crystal & space group & case & functional & remark & result \\
\hline
Fe$_2$NiPt$_4$In & Fmmm & - & DFT-HSE06 & doubtful: it includes the strain energy of another functional's geometry & energy of formation -0.53 eV/atom \\
Na2FeSe2 & Ibam & neutral Fe interstitial, 30-atom cell & vdW-DF2 & not the ground state & net spin moment of the cell 26 μB; largest spin moment on one atom 3.324 μB \\
ordered Cd$_{0.25}$Hg$_{0.25}$Zn$_{0.5}$Se & Pm & - & GAM & - & calculated band gap 0.21 eV \\
Y$_6$BiSe$_5$ & C2/m & neutral vacancy on the selenium sublattice (VSe) (site 1 of 3), supercell of 36 atoms & DFT-r2SCAN & - & mean outward shift of the defect site's first shell of neighbours -0.051 Å; largest shift of a host atom 0.090 Å \\
NaCuF3 & Pnma & (100) surface, 5.6 Å film & DFT (LDA) & - & largest spin moment on one atom 0.000 μB \\
AgCu$_3$(110) & P4/mmm & 7.6 Å thick film & DFT-PBEsol & doubtful & density of states within about 0.2 eV of the Fermi level 0.361 states/eV per atom \\
Mg2Pt6B & P4/mmm & neutral O interstitial, 36-atom cell, from the pure elements & DFT-r2SCAN & - & defect formation energy -0.34 eV \\
Pb$_4$SnSeTe$_4$(11$\bar{2}$0) & R$\bar{3}$m & 9.0 Å thick film & DFT-HSE06 & - & electron affinity 3.62 eV \\
CuAl$_2$AsSe$_2$(100) & I$\bar{4}$m2 & 7.9 Å thick film & DFT-HSE06 & - & calculated band gap 0.83 eV \\
ZrAuGe2 & C2/m & neutral Au interstitial, 32-atom cell, from the pure elements & PET-OMat-S (machine-learned potential) & - & defect formation energy 1.60 eV \\
YCu$_3$P$_2$ & C2/m & - & PET-OMat-S (machine-learned potential) & - & volume 15.0 Å³/atom \\
YAlO$_3$ & R$\bar{3}$c & neutral aluminum on the yttrium site (AlY), 40-atom cell, chemical potentials of the pure elements & DFT (LDA) & doubtful: it includes the strain energy of another functional's geometry & defect formation energy 3.73 eV \\
MgCd3Hg2Te6 & P1 & Zn substituting for Hg (site 1 of 2), 1 in 4 & DD-RSH-CAM & - & calculated widest gap near the Fermi level 1.359 eV; calculated gap between filled and empty levels 1.359 eV \\
Mg$_2$Ge & P4/nmm & aluminum replacing magnesium (AlMg) (12-fold site), substitution level 1/16 & DFT (LDA) & doubtful: it includes the strain energy of another functional's geometry & substitution energy 0.20 eV \\
Y$_2$Au$_2$Hg$_3$ & C2/m & - & DFT-r2SCAN & - & density of states within about 0.4 eV of the Fermi level 0.519 states/eV per atom \\
Ba2Ru2AsP & Imma & - & DFT-PBEsol & - & energy of formation -0.79 eV/atom \\